First-principles data

Formula  Space group  Theory  Remark  ΔE$_f$ [eV per atom]
BaCaP$_2$As$_2$  P$\bar{1}$  BEEF-vdW  -  -0.70
Au$_2$AgGa  I4/mmm  MS2  doubtful: it includes the strain energy of another functional's geometry  -0.12
WGeSi  P$\bar{6}$2m  vdW-DF3-opt1  -  0.33
SrRuRhSi2  I-4m2  AM05  -  -0.81
NaIn$_2$GaI$_4$  P2/m  OFR2  -  -0.77
BeZnGeTe$_4$  I$\bar{4}$  r2SCAN meta-GGA  -  -0.30
RbCsZn$_2$AsP  C2/m  HSE06 hybrid DFT  -  -0.49
CaLaIrCu  P3m1  vdW-DF-C09  -  -0.29
Rb$_2$Li$_4$PSb  Pmm2  optPBE-vdW  -  -0.60
TaIrCoAl  P4mm  RPA@r²SCAN  doubtful: it includes the strain energy of another functional's geometry  -0.57
Ta$_2$Nb$_2$AsP$_3$  Cm  PET-OMat-S (machine-learned potential)  -  -0.86
V$_2$Al  I4/mmm  HSE06 hybrid DFT  doubtful: it includes the strain energy of another functional's geometry  -0.28
Hg2SnPbP4  I-4  r²SCAN+SOC  -  0.06
MgZnSe2  R-3m  DFT (PBEsol)  -  -0.81
Sr2AuP  Fm-3m  DFT (PBEsol)  -  -0.89
CaC$_4$O$_4$ (calcium squarate)  I4$_1$/amd  BEEF-vdW  -  -1.27
BiNbO4  P2/c  optPBE-vdW  -  -2.36
AgAsCO  P2$_1$/m  rVV10  -  -0.08
ScAl$_2$Si  Cmcm  PET-MAD-S 1.6 (machine-learned potential)  -  -0.34
BeZn3Se4  Pm  r²SCAN+D3(BJ)-ATM  doubtful: it includes the strain energy of another functional's geometry  -0.83
Ta$_5$W$_3$N$_8$  C2/m  DFT (PBEsol)  -  -0.87
HfVPd2Si4  P4/mmm  DFT-LDA  -  -0.52
Ta$_3$Mo$_5$  Im$\bar{3}$m  r2SCAN meta-GGA  -  -0.16
Mg2NCl  R-3m  RPA@r²SCAN  -  -1.41